Q: What does LDA give for V substituting for Ti in TiSnSe4 (space group P-3m1) (under +1% of biaxial strain in the (0001) plane, 1 in 4)?
A: The D(E) averaged from about 0.4 eV below to about 0.4 eV above E_F is 0.382 states/eV per atom, the spin polarisation near the Fermi level is 31.41 %, the total spin magnetic moment of the cell is 1.298 Bohr magnetons and the largest local spin magnetic moment μ_spin is 1.194 Bohr magnetons.

Task: estimate the PBEsol result for In(Sn) in Cs4Au7Sn2 (space group No. 166) (1 in 4).
Answer: D(E) averaged from about 0.4 eV below to about 0.4 eV above E_F 0.246 states/eV per atom

Task: estimate the PBE+D3(BJ) result for Se(I) in InVP2I2 (space group No. 187) (1 in 8).
Answer: D(E) averaged from about 0.4 eV below to about 0.4 eV above E_F 0.534 states/eV per atom

Task: estimate the r²SCAN+rVV10 result for a neutral W interstitial in TaWTe4 (space group P-6m2) (24-atom cell).
Answer: D(E) averaged from about 0.4 eV below to about 0.4 eV above E_F 0.469 states/eV per atom

Q: What does PBEsol give for alpha-molybdenum disilicide (space group No. 139)?
A: The D(E) averaged from about 0.4 eV below to about 0.4 eV above E_F is 0.123 states/eV per atom.

Task: estimate the vdW-DF2 result for PtNiSi2 (space group No. 31).
Answer: D(E) averaged from about 0.4 eV below to about 0.4 eV above E_F 0.269 states/eV per atom

Task: estimate the PBEsol result for Fe(Cu) (next to 12 Cu) in copper germanide (space group No. 187) (8.33% Fe).
Answer: D(E) averaged from about 0.4 eV below to about 0.4 eV above E_F 0.513 states/eV per atom, spin polarisation near the Fermi level -33.89 %, total spin magnetic moment of the cell 2.631 Bohr magnetons and largest local spin magnetic moment μ_spin 2.673 Bohr magnetons

Q: What does RPBE give for Al(Ni)^× in NiCuAl (space group No. 156) (27-atom cell)?
A: The D(E) averaged from about 0.4 eV below to about 0.4 eV above E_F is 0.540 states/eV per atom.

Task: estimate the RPBE result for Zr substituting for V (next to 6 Si, 4 Ta and 2 V) in V2TaMoSi4 (space group Pmm2) (25% Zr).
Answer: D(E) averaged from about 0.4 eV below to about 0.4 eV above E_F 0.575 states/eV per atom

Task: estimate the LDA (VWN) result for MoRu5 (space group No. 187).
Answer: D(E) averaged from about 0.4 eV below to about 0.4 eV above E_F 0.871 states/eV per atom

Task: estimate the r²SCAN+rVV10 result for NbWS2Se2 (space group No. 156) (remark: doubtful).
Answer: D(E) averaged from about 0.4 eV below to about 0.4 eV above E_F 0.369 states/eV per atom

Q: What does r2SCAN give for B(C) in Si2CGe (space group No. 160) (1 in 16)?
A: The D(E) averaged from about 0.4 eV below to about 0.4 eV above E_F is 0.143 states/eV per atom.

Q: What does PBE give for P(As) in skutterudite LaOs4As12 (1 in 24)?
A: The D(E) averaged from about 0.4 eV below to about 0.4 eV above E_F is 0.301 states/eV per atom.

Task: estimate the PBE result for Hf4C3N (space group No. 221).
Answer: D(E) averaged from about 0.4 eV below to about 0.4 eV above E_F 0.177 states/eV per atom and ΔE_mix vs. Fm-3m HfN and Fm-3m HfC -58.66 meV/atom

Task: estimate the PBE result for a vanadium dopant on a Mo site in TiMoN2 (space group No. 194) (1 in 8).
Answer: D(E) averaged from about 0.4 eV below to about 0.4 eV above E_F 0.577 states/eV per atom

Task: estimate the PBEsol result for Bi(Si) (next to 1 Si and 3 Sn) in Si3CSn2 (space group No. 156) (1 in 12).
Answer: D(E) averaged from about 0.4 eV below to about 0.4 eV above E_F 0.222 states/eV per atom

Q: What does PBE give for v(Zr)^× in ZrSnTe4 (space group No. 156) (24-atom cell)?
A: The D(E) averaged from about 0.4 eV below to about 0.4 eV above E_F is 0.442 states/eV per atom.

Task: estimate the PBEsol result for ordered Hf0.5Zr0.5N (space group No. 141).
Answer: D(E) averaged from about 0.4 eV below to about 0.4 eV above E_F 0.309 states/eV per atom

Task: estimate the PBE+D3(BJ) result for ZrMoS4 (space group No. 59).
Answer: D(E) averaged from about 0.4 eV below to about 0.4 eV above E_F 0.568 states/eV per atom

Q: What does r2SCAN give for v(Sb)^× in Al4PBi2Sb (space group No. 156) (32-atom cell)?
A: The D(E) averaged from about 0.4 eV below to about 0.4 eV above E_F is 0.210 states/eV per atom.

Q: What does PBE give for Hf2ZrTi2N5 (space group No. 160)?
A: The D(E) averaged from about 0.4 eV below to about 0.4 eV above E_F is 0.329 states/eV per atom.

Task: estimate the PBE result for HfZrTi3MoN6 (space group No. 8).
Answer: D(E) averaged from about 0.4 eV below to about 0.4 eV above E_F 0.408 states/eV per atom

Task: estimate the LDA result for TiGeSi (space group No. 43).
Answer: D(E) averaged from about 0.4 eV below to about 0.4 eV above E_F 0.360 states/eV per atom

Q: What does PBE give for Sn3Ge8Si3 (space group Cm)?
A: The D(E) averaged from about 0.4 eV below to about 0.4 eV above E_F is 0.083 states/eV per atom.

Task: estimate the PBEsol result for Hf(Ti) (site 1 of 3) in NbTi3Si4 (space group No. 47) (under +1% of biaxial strain in the (001) plane (on the ordered crystal's own axes), 16.7% Hf).
Answer: D(E) averaged from about 0.4 eV below to about 0.4 eV above E_F 0.583 states/eV per atom

Q: What does RPBE give for Li4Mg3Bi (space group No. 229)?
A: The D(E) averaged from about 0.4 eV below to about 0.4 eV above E_F is 0.332 states/eV per atom and the highest zone-center phonon frequency of the computed cell is 306.9 cm⁻¹.

Q: What does PBEsol give for InSn3 (space group No. 225) (remark: doubtful)?
A: The D(E) averaged from about 0.4 eV below to about 0.4 eV above E_F is 0.571 states/eV per atom.

Task: estimate the PBEsol result for S substituting for N in TaMoN2 (space group P-3m1) (1 in 18).
Answer: D(E) averaged from about 0.4 eV below to about 0.4 eV above E_F 0.397 states/eV per atom

Q: What does PBEsol give for a vanadium dopant on a Ti site (site 1 of 2) in HfWTi2O8 (space group No. 25) (1 in 4) (remark: doubtful)?
A: The D(E) averaged from about 0.4 eV below to about 0.4 eV above E_F is 0.372 states/eV per atom, the spin polarisation near the Fermi level is 43.27 %, the total spin magnetic moment of the cell is 3.901 Bohr magnetons and the largest local spin magnetic moment μ_spin is 1.109 Bohr magnetons.

Q: What does LDA give for NbSnSe2S2 (space group No. 10)?
A: The D(E) averaged from about 0.4 eV below to about 0.4 eV above E_F is 0.404 states/eV per atom.

Task: estimate the r2SCAN result for SrInCdSb2 (space group No. 156).
Answer: D(E) averaged from about 0.4 eV below to about 0.4 eV above E_F 0.267 states/eV per atom

Task: estimate the PBE result for Bi(Nb) (next to 3 C and 2 N) in Nb3VC2N2 (space group No. 187) (8.33% Bi).
Answer: D(E) averaged from about 0.4 eV below to about 0.4 eV above E_F 0.513 states/eV per atom